Simulation summary

Q: What does PET-OMat-S (machine-learned potential) give for a neutral interstitial boron atom (B_i) in chromium(III) sulfide (Cr2S3) [R-3, No. 148] (Cr-rich limit, 30-atom supercell)?
A: The defect formation energy is 1.97 eV.

Task: estimate the MACE-MPA-0 (machine-learned potential) result for ordered Mg0.5Zn0.5GeO3 [C2/c, No. 15].
Answer: volume 12.1 Å³/atom

Task: estimate the GGA-PBE result for the ordered Hf0.5Ti0.5Si2(010) surface [Amm2, No. 38] (5.4 Å thick film).
Answer: surface energy 2.01 J/m2

Task: estimate the GGA-PBEsol result for the TiW2CN2(11-20) surface [P-6m2, No. 187] (4.3 Å thick film).
Answer: density of states within about 0.2 eV of the Fermi level 0.766 states/eV per atom

Task: estimate the GGA-PBE result for substitutional calcium on the cesium site (CaCs) in cesium hexabromoselenate (Cs2SeBr6) [Fm-3m, No. 225] (1/8 substitution) (remark: doubtful: it includes the strain energy of another functional's geometry).
Answer: substitution energy -0.14 eV

Task: estimate the HSE result for Lu3YO6 [Pm].
Answer: calculated band gap 5.80 eV

Task: estimate the r²SCAN result for substitutional titanium on the tantalum site (TiTa) in TaMoCo6 [P4/mmm, No. 123] (1/4 substitution).
Answer: density of states within about 0.4 eV of the Fermi level 0.795 states/eV per atom

Q: What does GGA-PBEsol give for a neutral thallium-site vacancy (VTl) in thallium bismuth selenide (TlBiSe2) [R-3m, No. 166] (supercell size: 28 atoms, reference: pure elements) (remark: doubtful)?
A: The defect formation energy is 1.00 eV.